Crystal & Symmetry & System & Theory & Result \\
\hline
BaMn(CO$_3$)$_2$ & R-3, #148 & - & HSE06 & maximum absolute local magnetic moment on Mn (atomic-sphere integration) 4.29 μ_B \\
Y$_2$IrPdSi$_4$ & Amm2, #38 & - & r2SCAN & average volume per atom 17.9 Å³/atom \\
K$_3$TlP$_2$O$_7$ & C222$_1$, #20 & - & r2SCAN & 3p-projected electron count per K site in the occupied bands 6.0; occupied K 3p band center relative to the valence band maximum -11.99 eV; 6s-projected electron count per Tl site in the occupied bands 1.8; occupied Tl 6s band center relative to the valence band maximum -2.55 eV; 6p-projected electron count per Tl site in the occupied bands 0.5; occupied Tl 6p band center relative to the valence band maximum -2.93 eV \\
Ni2Fe3Sb(PO4)6 & R3 & - & r2SCAN+U & ab-plane hole mass 2.4 mₑ \\
ZrZnIn$_2$ & P4/mmm, #123 & - & r2SCAN & 4d-projected electron count per Zr site in the occupied bands 3.5; Zr 4d-band center vs. E$_F$ (occupied states) -2.17 eV; 3d-projected electron count per Zn site in the occupied bands 10; Zn 3d-band center vs. E$_F$ (occupied states) -7.73 eV; 5s-projected electron count per In site in the occupied bands 1.1; In 5s-band center vs. E$_F$ (occupied states) -6.42 eV \\
Th$_6$RuTe$_2$ & P-62m, #189 & Ru-99 Moessbauer spectrometry & r2SCAN+rVV10 & Ru isomer shift relative to Ru metal 0.13 mm/s; ruthenium nuclear quadrupole coupling e²Qq 0.70 mm/s; V$_{zz}$(Ru) 9.04 ×10²¹ V/m²; ruthenium electric field gradient (EFG) asymmetry parameter 0.00 \\
BaGaSi & P-6m2, #187 & - & r2SCAN & real part of the dielectric function at 633 nm 12; dielectric loss factor ε″ at 633 nm wavelength 11 \\
Zr$_6$MnAl$_2$ & P-62m, #189 & - & r2SCAN & resistivity × MFP, worst axis 29.7 ×10⁻¹⁶ Ω m² \\